Computed values

compound  space group  theory  remark  magnetization M [μB/atom]
monoclinic AgScTh2Se6  P21/c, monoclinic  r2SCAN+D4  -  0.00
rhombohedral Rb2Ba2BiI3  R-3m, rhombohedral  r2SCAN+rVV10  -  0.00
tetragonal Ir2MnAl  I4/mmm, tetragonal  DFT-r2SCAN  -  1.00
orthorhombic KBi2CuS4  Cmc21, orthorhombic  r2SCAN+D3  -  0.00
tetragonal KNaO  P4/nmm, tetragonal  r2SCAN+rVV10  -  0.00
tetragonal Ti3Fe10Si7  I4/mmm, tetragonal  DFT-r2SCAN  -  0.00
monoclinic LaSnSb4  P21/m, monoclinic  DFT-r2SCAN  -  0.00
trigonal La2Co3I  P-3m1, trigonal  DFT-r2SCAN  the magnetic order is undecided  0.00
orthorhombic ZrCoAl  Cmcm, orthorhombic  DFT-r2SCAN  the magnetic order is undecided  0.00
orthorhombic Gd2AgAu2  Immm, orthorhombic  DFT-r2SCAN  -  3.05
orthorhombic SrTaS3  Pma2, orthorhombic  r2SCAN+rVV10  -  0.00
HgS  Cmcm  r2SCAN+rVV10  -  0.00
rhombohedral Fe2(NH3)2S3  R32, rhombohedral  DFT-r2SCAN  -  0.00
hexagonal LiNbVO3  P63mc, hexagonal  DFT-r2SCAN  -  0.00
alpha-chromium oxyhydroxide  R3m, rhombohedral  r2SCAN+rVV10  -  0.00
cubic Ni2ZnAl  Fm-3m, cubic  DFT-PBE  -  0.00